First-principles data

Formula; Space group; System; Functional; Remark; Net spin on the atom (in its Voronoi cell) [electrons]
diamond cubic Si; Fd-3m; As on Si's site next to interstitial N, charge +1, spin 1/2, about C1 symmetry, nucleus: Si with 4 Si at 2.33 to 2.36 Å, 3.72 Å from the atom with the most spin, the higher in isotropic coupling's size of 2 such; PBEsol on HSE06 geometries; this charge is never the stable one; 0.029
zinc-blende SiGe; F-43m; vacancy of Ge next to a vacancy of Si, an ordered alloy, charge -3, spin 1/2, about C1 symmetry, nucleus: Ge with 3 Si at 2.42 to 2.45 Å, 3.41 Å from the atom with the most spin; PBEsol on HSE06 geometries; sensitive to the k-mesh; 0.107